First-principles data

Task: estimate the DFT (PBEsol) result for CrZrTaC3 in Imm2.
Answer: enthalpy of formation -0.40 eV/atom

Q: What does r2SCAN meta-GGA give for In4CuO7 in C2/m, no. 12 (P = 8 GPa)?
A: The near-Fermi-level density of states (DOS, window half-width ≈ 0.4 eV) is 0.064 states/eV per atom.

Q: What does PBEsol+DMFT give for ordered MnVSe1.5S1.5 in Pm, no. 6 (lattice parameters set to Co2V2Se3S3 values)?
A: The theoretical band gap is 0.00 eV.

Q: What does HSEsol give for Zn3STe2 in C222, no. 21 (under biaxial strain of -2.25% in the (001) plane, other dimensions fixed)?
A: The theoretical smallest direct gap is 1.251 eV.

Q: What does HSE06 hybrid DFT give for LaMnNP in P4/nmm, no. 129 (ferromagnetic)?
A: The net magnetization is 0.49 Bohr magnetons per atom.

Q: What does r2SCAN meta-GGA give for rhombohedral BiFeO3 in R3c (+2.25% shear strain between [1-100] and [0001]) (remark: doubtful)?
A: The direction-averaged hole mass mh (harmonic mean) is 1.336 m_e.

Q: What does HSE06+BSE give for Mg2PbCl6 in P-31m, no. 162 (ε_biax = +3% in the (0001) plane)?
A: The EB of the lowest-lying direct exciton is 0.714 eV, the excitation energy of the lowest-lying bright excitonic state is 4.429 eV and the n_BSE(589 nm) is 2.079.

Q: What does r2SCAN meta-GGA give for a sheet of Zr4Se3Te5?
A: The EA is 4.92 eV.

Q: What does HSE06 hybrid DFT give for RuNi3Cu4 in P-4m2, no. 115?
A: The near-Fermi-level density of states (DOS, window half-width ≈ 0.2 eV) is 0.246 states/eV per atom, the electron spin polarization in an energy window around EF is 7.19 % and the largest single-site spin moment (m_max) is 1.718 μ_B.

Task: estimate the DFT (PBEsol) result for VNbTaO6 in P42nm, no. 102 (ferromagnetic).
Answer: net magnetization 0.31 Bohr magnetons per atom

Task: estimate the DFT (PBEsol) result for body-centered cubic Pb (remark: doubtful: the cell is unstable against strain in DFT).
Answer: single-crystal elastic constant C11 31.61 GPa, single-crystal elastic constant C12 54.15 GPa and single-crystal elastic constant C44 20.66 GPa

Task: estimate the r2SCAN+rVV10 result for ordered Sn0.5Si1.5O3 in R-3, no. 148 (remark: doubtful).
Answer: electron effective mass 1.97 m_e